First-principles data

| Formula | Symmetry | Case | Functional | Remark | Result |
|---|---|---|---|---|---|
| disordered RuO2 layer on Ru(0001), with 3.8 OH per nm² (a model of ruthenium's native oxide) | - | reaction O-[C3H9Si]* + MoCl5 → O-MoCl4* + [C3H9Si]Cl at a full inhibitor layer of (dimethylamino)trimethylsilane (bound by SiMe3(NMe2) + H* → SiC3H9* + C2H7N; 2.5 per nm²), 1.57 nm² cell | rev-vdW-DF2//r2SCAN+rVV10 | not checked against measurements; from a constrained structure, not a true saddle; its electronic state is in doubt; one patch of a glass that a learned potential made; other bonds change too | ΔE‡ relative to the separated reactants 1.51 eV; surface reaction barrier starting from the adsorbed state 2.11 eV |
| the reaction SiH3CH2CHCH2* → CH2CHCH2* + SiH3* on Si-terminated PtSi(011) (axes b < a < c) | - | - | rev-vdW-DF2 | - | C-Si separation at the saddle point for the dissociating bond 2.11 angstrom; imaginary frequency of the transition state (magnitude, rigid slab) 176 cm⁻¹; Bader charge on the adsorbate in the transition state (net) -0.19 e; ΔE_ZPE‡ for the forward reaction -0.05 eV |
| polar o-phase (Pca21) Hf0.5Zr0.5O2 (011) film with 8 layers of metal ions and vacuum on both sides | - | polar axis c, Hf and Zr in alternate planes, with 1 × (O²⁻ added on the positive face and O²⁻ taken off on the negative face) per 37 Å² cell | r2SCAN+rVV10 | not checked against measurements; it may have no barrier to the lower form; only metastable | cation interlayer distance d_1,2, counted from the positive polar face 1.858 angstrom; cation interlayer distance d_2,3, counted from the positive polar face 1.706 angstrom; cation interlayer distance d_3,4, counted from the positive polar face 1.696 angstrom; cation interlayer distance d_4,5, counted from the positive polar face 1.719 angstrom; cation interlayer distance d_5,6, counted from the positive polar face 1.795 angstrom; cation interlayer distance d_6,7, counted from the positive polar face 1.804 angstrom |
| an O vacancy near the interface of SiO2 on Si3N4 | - | 5.1 Å into the amorphous SiO2 from interface 1, at a site bonded to 2 Si | TASK | one site in one model; a metastable level in HSE06; includes a wider rearrangement of the stack; the same calculation in HSE06 missed its lab check | defect level (+1/0) above EV of a-Si3N4 0.79 eV |
| gas-phase DEA reaction YH2(NH2) + e⁻ → YH(NH2)⁻ + H | - | - | PBE0-D3(BJ)//ωB97X-D3(BJ) | not checked against measurements | thermochemical threshold at 0 K 2.21 eV |
| La5 Ru2 | C2/c, monoclinic | crystal structure from r²SCAN, cell edges b, c, a in order of increasing length | GGA-PBEsol | - | Fermi velocity averaged over the Fermi surface 2.22 ×10⁵ m/s |
| solid Ru(C18H24) (C18H24 has SMILES CC(C)C(c1ccc[cH-]1)C([c-]1cccc1)C(C)C) | - | P21 molecular crystal, primitive cell of 2 formula units | rev-vdW-DF2 | - | volumetric mass density 1.576 g/cc; unique-axis cell parameter 10.477 angstrom |
| cubic perovskite BaNbO3 | - | cell and coordinates from the r²SCAN meta-GGA | GGA-PBEsol | - | Fermi velocity averaged over the Fermi surface 6.87 ×10⁵ m/s |
| amorphous WO3 with an OH density of 4.1 nm⁻², as a model of native W oxide | - | reaction MoCl5 → MoCl4* + Cl* at a full inhibitor layer of (dimethylamino)trimethylsilane (bound by SiMe3(NMe2) + H* → SiC3H9* + C2H7N; 2.7 per nm²), A = 1.46 nm² per cell | optB88-vdW//r2SCAN+rVV10 | not checked against measurements; a surface atom is drawn up, over an unknown barrier; one patch of a glass that a learned potential made | E(adsorbed products) − E(separated reactants) -0.39 eV |
| amorphous mixed oxide of indium, gallium and zinc in the atomic proportions 1:1:4 | - | Zn atom (bonded to 4 O; 3.97 Å from the defect) at an O vacancy holding one H (charge -1; as H on metal; the missing O was bonded to 1 In and 3 Zn; nearest metals Zn at 1.6 Å, Zn at 1.8 Å, In at 2.0 Å, Zn at 2.1 Å and Zn at 3.5 Å) | LAK on r2SCAN geometries | such values missed their lab check; a learned potential made the glass; it may ionize in a larger cell; metals trap two of the electrons, and in HSE06 such forms are almost never as stable as charge +1 | ⁶⁷Zn NQCC (C_Q) 30.0 MHz |
| O-vacancy defect near the interface of an amorphous HfO2 film on amorphous Al2O3 | - | site with 2 Al and 1 Hf neighbors in amorphous Al2O3, 0.5 Å away from interface 2 | HSE | one site in one model | net spin moment, q = +2 0.00 μB; shortest Al-Hf distance across the vacancy in charge state +2 3.26 angstrom |
| B2 PdAl | Pm-3m, cubic | cell and coordinates from the r²SCAN meta-GGA | PBEsol + Boltzmann transport with a constant mean free path | the same calculation in r2SCAN missed its lab check | Hall carrier density at 295 K from the absolute value of the average Hall coefficient 9.68 ×10²² cm⁻³; Hall mobility at 295 K normalized to a 1 nm mean free path 0.799 cm² V⁻¹ s⁻¹ |